Q: What does r²SCAN+U+rVV10 give for rhombohedral Mn1 O3 Pb1 (No. 148)?
A: The mean atomic volume is 15 A^3/atom.